DFT results

optB88-vdW run on SrBaI2Br2 (space group Pmn21, No. 31) (remark: doubtful: it includes the strain energy of another functional's geometry) finished: energy relative to the composition-weighted average of BaIBr and SrIBr in their Pnma forms = 5.871 meV atom⁻¹
r2SCANh run on Sr3BaI4Br4 (space group Pm, No. 6) (remark: doubtful: it includes the strain energy of another functional's geometry) finished: energy relative to the composition-weighted average of BaIBr and SrIBr in their Pnma forms = 3.821 meV atom⁻¹